Computed values

[r²SCAN] SrPd2GaAs [P4/nmm]: ⟨q_Bader⟩(Sr) = 1.41 e, ⟨q_Bader⟩(Pd) = -0.61 e, ⟨q_Bader⟩(Ga) = 0.25 e, ⟨q_Bader⟩(As) = -0.45 e
[r²SCAN] Ca4Ag3Au2 [P-3m1]: ⟨q_Bader⟩(Ca) = 1.36 e, ⟨q_Bader⟩(Ag) = -0.80 e, ⟨q_Bader⟩(Au) = -1.53 e
[r2SCAN+rVV10] C28H24N6NiO4S4 [No. 2]: ⟨q_Bader⟩(N) = -1.30 e, ⟨q_Bader⟩(H) = 0.23 e, ⟨q_Bader⟩(Ni) = 0.55 e, ⟨q_Bader⟩(C) = 0.26 e, ⟨q_Bader⟩(O) = -1.23 e, ⟨q_Bader⟩(S) = -0.15 e
[r2SCAN+rVV10] SrCa2P2 [No. 164]: ⟨q_Bader⟩(Sr) = 1.45 e, ⟨q_Bader⟩(Ca) = 1.39 e, ⟨q_Bader⟩(P) = -2.12 e
[r2SCAN+U+rVV10] CrF5 [No. 62]: ⟨q_Bader⟩(Cr) = 2.48 e, ⟨q_Bader⟩(F) = -0.50 e
[r2SCAN+rVV10] AlGeSe [No. 166]: ⟨q_Bader⟩(Al) = 2.06 e, ⟨q_Bader⟩(Ge) = -0.57 e, ⟨q_Bader⟩(Se) = -1.49 e
[r2SCAN+U] BaSr2VF8 [No. 10]: ⟨q_Bader⟩(Ba) = 1.71 e, ⟨q_Bader⟩(Sr) = 1.72 e, ⟨q_Bader⟩(V) = 1.64 e, ⟨q_Bader⟩(F) = -0.85 e
[r2SCAN+U] V2SbO6 [No. 102]: ⟨q_Bader⟩(V) = 2.14 e, ⟨q_Bader⟩(Sb) = 3.08 e, ⟨q_Bader⟩(O) = -1.23 e
[r²SCAN] Sr2Cu2NpS5 [No. 12]: ⟨q_Bader⟩(Sr) = 1.55 e, ⟨q_Bader⟩(Cu) = 0.47 e, ⟨q_Bader⟩(Np) = 1.95 e, ⟨q_Bader⟩(S) = -1.20 e
[r2SCAN+rVV10] K2TeCl4 [No. 139]: ⟨q_Bader⟩(K) = 0.87 e, ⟨q_Bader⟩(Te) = 0.88 e, ⟨q_Bader⟩(Cl) = -0.65 e
[r2SCAN+rVV10] Co2MnTe6 [No. 12]: ⟨q_Bader⟩(Co) = 0.13 e, ⟨q_Bader⟩(Mn) = 0.78 e, ⟨q_Bader⟩(Te) = -0.17 e
[r2SCAN+U] CrHfTaO6 [No. 102]: ⟨q_Bader⟩(Cr) = 1.93 e, ⟨q_Bader⟩(Hf) = 2.75 e, ⟨q_Bader⟩(Ta) = 3.06 e, ⟨q_Bader⟩(O) = -1.29 e